Computed values

r2SCAN gives S-for-Ti substitutional defect at the coincidence heterointerface between C54 TiSi2(001) and N-terminated TiN(111) (Ti site at 1.6 Å from the interface plane, coverage one atom per 1.38 nm², 7:19 matching of surface cells, rotation 4.2°, TiN strain -3.1% and -3.6%, lattice setting a ≤ b ≤ c) (remark: not checked against measurements; an idealized interface, with no sites tried inside the TiN; may depend strongly on the coverage; the solute relaxes over 1 Å off that site) a solute segregation energy, referenced to a substitutional site in bulk TiSi2 (negative values favour segregation) of -2.22 eV.
r2SCAN gives substitutional Sn on Si sites at the (113) twin boundary of C54-TiSi2 (one solute per 0.72 nm² of boundary, lattice parameters ordered a < b < c) (remark: not checked against measurements) a solute binding energy at the most stable site relative to a substitutional site in bulk TiSi2, negative if bound of -1.06 eV.